MoFe₂O₆ [Pbcn] / r2SCAN+U / maximum atomic magnetic moment μ_max 3.93 μ_B / Js 0.00 T / energy change from FM to the most stable non-FM ordering -101 meV per magnetic atom
Na3ZnMn2FeSc3O10 [Cm] / r²SCAN / bulk modulus B0 116 GPa
ordered MoOBr₀.₅Cl₂.₅ [Cm] / r2SCAN+U+rVV10 / calculated Eg^dir 1.38 eV
Al₂PtFe [Fm-3m] / r²SCAN / ρ_calc 9.59 g/cm^3 / energy relative to competing phases 75 meV atom⁻¹ / E_coh 5.07 eV per atom / density of states at the Fermi energy 0.32 per eV per atom
Cu₃Y₂As₄ [R-3m] / r2SCAN+rVV10 / net magnetization 0.0 Bohr magnetons per atom
WLaN₂ [P4/mmm] / r²SCAN / mean atomic volume 14 A^3/atom
GaBi₃Te₆ [P31m] / r2SCAN+rVV10 / ΔEf -0.3 eV per atom
AuCs [Fm-3m] / HSE / calculated Eg 2.5 eV; vs expt.: AuCs (CsCl type, Pm-3m): optical gap = 2.6 eV (298 K)
CrVTiZrGe₂ [P2₁/m], (101) slab / r²SCAN / work function φ 3.9 eV
GeNb₂O₇ [Pnna] / r2SCAN+rVV10 / mean atomic volume 11 A^3/atom
C15 NbCo2 [Fd-3m] / r2SCAN+rVV10 / ΔEf -0.1 eV per atom; vs expt.: formation enthalpy = -13.7 kcal/mol (298 K)
VCuKOF₅ [Cc] / r2SCAN+U / ΔEf -2.6 eV per atom
C₅H₄ [P2₁/m] / r2SCAN+rVV10 / mean atomic volume 6 A^3/atom
TaAgO₃ [R-3c] / r²SCAN / ρ_calc 9.23 g/cm^3 / energy relative to competing phases -1 meV atom⁻¹ / E_coh 6.10 eV per atom; vs expt.: TaAgO3 (perovskite type): density = 9.244 g/cm³ (X-ray cell volume)
Co₂CaNaN₂ [P4₂/nnm] / r²SCAN / maximum atomic magnetic moment μ_max 1.67 μ_B / Js 0.00 T / Fermi-level spin polarization magnitude 0.00 % / energy change from FM to the most stable non-FM ordering -283 meV per magnetic atom
Sb₂TeSe₂ [R3m] / diffusion Monte Carlo on cohesion (with LDA's fixed nodes, against r2SCAN+rVV10) / ΔE_coh (DMC − DFT) -0.12 eV per atom
Al₅LiS₈ [F-43m] / the RPA on formation and cohesion (on r2SCAN's orbitals) / ACFDT-RPA formation energy -1.41 eV per atom / E_coh (RPA) 4.23 eV per atom
MoOBr₂ [C2/c] / a test of r2SCAN+U+rVV10's magnetic order (no splitting calculated) / average altermagnetic spin splitting (HSE06) 0.000 eV
Ru₂PdO₄ [Pmn2₁] / r²SCAN / mean atomic volume 11 A^3/atom
Zr₃O [P6₃/mmc] / r²SCAN / ρ_calc 6.65 g/cm^3 / energy relative to competing phases 163 meV atom⁻¹ / E_coh 6.34 eV per atom / density of states at the Fermi energy 0.85 per eV per atom
Na₂K₃SiP₃ [Cmce], (100) slab / r²SCAN / γ_surf 0.3 J m-2
Pd₃Mn₂Li [P2/m] / r²SCAN / ΔEf -0.5 eV per atom
ScSb₃Te₆ [P2₁/c] / r2SCAN+rVV10 / net magnetization 0.0 Bohr magnetons per atom
MoVCuI₆ [Fdd2] / r2SCAN+U+rVV10 / calculated Eg 1.7 eV
S₆O₁₈ [P-1] / r2SCAN+D4 / magnitude of the lattice energy 120.8 kJ/mol
Nb₃C [P-31m] / r²SCAN / net magnetization 0.0 Bohr magnetons per atom
K11Co13O24 [P1] / r2SCAN+U / maximum atomic magnetic moment μ_max 2.75 μ_B / Js 0.03 T / energy change from FM to the most stable non-FM ordering -216 meV per magnetic atom
Co₂Sr₃O₆ [Cmce] / r2SCAN+U / mean atomic volume 14 A^3/atom
CoFe₃Y₂Si₄ [P-4m2] / r²SCAN / mean atomic volume 15 A^3/atom
Mg₂SiO₄ [Cmc2₁] / r²SCAN / net magnetization 0.0 Bohr magnetons per atom
Pt₃Ru₂V₅ [P2/m] / r²SCAN / ρ_calc 12.38 g/cm^3 / energy relative to competing phases 41 meV atom⁻¹ / E_coh 5.80 eV per atom / density of states at the Fermi energy 0.55 per eV per atom
Tl₄Pd₁₁NiH₃ [P4mm] / r²SCAN / mean atomic volume 14 A^3/atom